Simulation summary

DFT-LDA run on rhombohedral CsICl6(11-20) surface (R-3m), 5.0 Å thick layer finished: E_surf = 0.11 J/m²
SG4 run on V3WCr (C2/m), (110) surface, 8.7 Å film (remark: doubtful: it includes the strain energy of another functional's geometry) finished: E_surf = 3.36 J/m²
rigid-ion Morse (force field) run on ilmenite-type ZnGeO3 (R-3), (10-11) surface, 12.4 Å film finished: E_surf = 1.86 J/m²
r2SCAN+SOC run on AuAg (Pmma), (110) surface, 12.2 Å film finished: E_surf = 1.12 J/m²
SevenNet-0 (machine-learned potential) run on rhombohedral Hf2CSn(11-20) surface (R3m), 8.2 Å thick layer finished: E_surf = 1.73 J/m²
DFT (PBEsol) run on tetragonal FrLiPo(100) surface (P4/nmm), 15.4 Å thick layer finished: E_surf = 0.26 J/m²
DFT (r2SCAN) run on tetragonal SmOBr(100) surface (P4/nmm), 3.9 Å thick layer finished: E_surf = 0.41 J/m²
optB88-vdW run on monoclinic RhAuGa3(110) surface (C2/m), 13.1 Å thick layer (remark: doubtful: it includes the strain energy of another functional's geometry) finished: E_surf = 0.76 J/m²